Calculated properties

Crystal  Space group  System  Functional  Remark  Surface energy [J/m²]  lab value
Co2InSb  P21  (100) surface, 4.9 Å film  PET-OMat-S (machine-learned potential)  doubtful  0.4  -
Ni3In2Bi2  C2/m  (001) surface, 10.4 Å film  SevenNet-l3i5 (machine-learned potential)  -  0.5  -
ordered Cd0.5Zn0.5S0.5Se0.5  R3m, #160  (11-20) slab, 10.0-Å-thick slab  r2SCAN meta-GGA  -  0.3  -
CoPtGeSi  Pmc21  (010) surface, 18.1 Å film  r2SCAN meta-GGA  doubtful: it includes the strain energy of another functional's geometry  1.9  -
double hexagonal close-packed lanthanum  -  (0001) slab, 9.1-Å-thick slab  WC  doubtful: it includes the strain energy of another functional's geometry  0.8  -
Ta2WSi6  C222, #21  (001) slab, 13.0-Å-thick slab  SevenNet-0 (machine-learned potential)  -  1.6  -
B31 nickel monosilicide  -  (100) slab, 5.1-Å-thick slab  PET-OMat-S (machine-learned potential)  -  2.0  -
RuAs4  P21/c  (010) surface, 7.6 Å film  r2SCAN meta-GGA  -  1.3  -
GaAl2P3  Imm2, #44  (010) slab, 11.6-Å-thick slab  WC  doubtful: it includes the strain energy of another functional's geometry  1.0  -
silver chromium disulfide (AgCrS2)  R3m, #160  (11-20) slab, 7.1-Å-thick slab  MACE-MPA-0 (machine-learned potential)  -  0.5  -
ordered In0.5Al0.5Sb  P3m1, #156  (11-20) slab, 8.9-Å-thick slab  r2SCAN+D4  doubtful: it includes the strain energy of another functional's geometry  0.5  -
B1 barium sulfide  -  (001) slab, 12.9-Å-thick slab  PET-MAD-S 1.6 (machine-learned potential)  -  0.4  -
TiMo5  P2/m, #10  (100) slab, 5.5-Å-thick slab  GGA-PBEsol  -  3.5  -
Ti2GaAs3  P-6m2, #187  (11-20) slab, 3.6-Å-thick slab  r2SCAN meta-GGA  doubtful: it includes the strain energy of another functional's geometry  0.8  -
3R-copper indium oxide  -  (10-10) slab, 5.7-Å-thick slab  DFT-LDA  doubtful: it includes the strain energy of another functional's geometry  1.5  -
wurtzite CuCl  P63mc  (10-10) surface, 6.6 Å film  GGA-PBEsol  doubtful: it includes the strain energy of another functional's geometry  0.0  -
hafnium germanate (HfGeO4)  Cmmm, #65  (100) slab, 12.9-Å-thick slab  GGA-PBEsol  doubtful: it includes the strain energy of another functional's geometry  1.0  -
NbWSi4  Cmmm, #65  (100) slab, 6.8-Å-thick slab  GGA-PBEsol  -  2.4  -
ordered PbS0.8Se0.2  R-3m, #166  (11-20) slab, 8.4-Å-thick slab  GGA-PBE  doubtful: it includes the strain energy of another functional's geometry  0.3  -
NiPt  P-6m2, #187  (11-20) slab, 6.8-Å-thick slab  vdW-DF-cx  doubtful: it includes the strain energy of another functional's geometry  2.5  -
NiCuSb2  P-3m1, #164  (10-10) slab, 7.0-Å-thick slab  GGA-PBEsol  -  0.8  -
sanmartinite (zinc tungstate)  -  (001) slab, 5.0-Å-thick slab  GGA-PBEsol  doubtful: it includes the strain energy of another functional's geometry  0.8  -
NiCu  C2/m, #12  (110) slab, 4.8-Å-thick slab  PET-OMat-S (machine-learned potential)  -  2.2  -
ordered Sr0.6Ca0.4O  C2/m, #12  (010) slab, 5.2-Å-thick slab  SevenNet-0+D3(BJ) (machine-learned potential)  -  1.6  -
MgSb2  P21/m, #11  (010) slab, 10.1-Å-thick slab  GGA-PBEsol  -  0.5  -
Na2CuO2  Immm, #71  (010) slab, 4.5-Å-thick slab  r2SCAN meta-GGA  doubtful: it includes the strain energy of another functional's geometry  0.7  -
Au3Zn  Pm-3m, #221  (111) slab, 4.6-Å-thick slab  GGA-PBEsol  -  0.9  -
LuAP (LuAlO3)  R3c, #161  (11-20) slab, 5.2-Å-thick slab  MACE-MPA-0 (machine-learned potential)  -  1.2  -
TiRhCoAl  P4mm, #99  (110) slab, 4.2-Å-thick slab  GGA-PBEsol  -  2.0  -
VTaC2  P4/mmm  (110) surface, 6.5 Å film  SevenNet-l3i5 (machine-learned potential)  -  1.8  -
alumina (Al2O3)  R3m, #160  (11-20) slab, 9.0-Å-thick slab  r2SCAN meta-GGA  -  1.7  Al2O3 (phase not stated): mean surface energy 0.905 J/m² (face)
RuPtO4  Cmmm, #65  (100) slab, 9.7-Å-thick slab  MACE-MPA-0 (machine-learned potential)  -  1.0  -